Calculated properties

ZrMnPt2 in I4/mmm, (100) face, film thickness 12.0 Å
functional: r2SCAN
work function: 4.15 eV

ScPd5Zn4 in P4/mmm, (110) face, film thickness 9.0 Å
functional: HSE06
work function: 4.32 eV

Ti4MoIr5 in P4/mmm, (110) surface, 4.0 Å film
functional: r2SCAN
work function: 4.46 eV

TaMo in P4/nmm, (100) face, film thickness 8.0 Å
functional: HSE06
work function: 3.78 eV

IrIn5 in I4/mcm, (100) face, film thickness 7.1 Å
functional: BEEF-vdW
work function: 4.17 eV

Zn2SnAs3 in Cc, (010) face, film thickness 6.1 Å
functional: HISS
work function: 5.97 eV

IrNi3Se8, neutral point defect Va(Se) (next to 3 Ni) in a sheet, 36-atom simulation cell
functional: PBEsol
remark: doubtful
work function: 5.24 eV

FeGa2Al6, (10-10)-oriented film, roughly 12 angstroms thick, using the ordered phase's crystallographic axes
functional: PBEsol
work function: 4.34 eV